Calculated properties

crystal & space group & method & cell volume per atom [Å³/atom] \\
\hline
Ba3 Cr1 Nb1 O9 Ta1 & #156 & PBEsol & 13.0 \\
In6HgTe4 & P-1 & PBEsol & 29.8 \\
ordered Hf$_{0.5}$Ti$_{1.5}$NiSi$_2$ & #38 & MACE-MPA-0 (machine-learned potential) & 14.3 \\
As6 Ba5 Ca1 & #38 & r2SCAN & 34.6 \\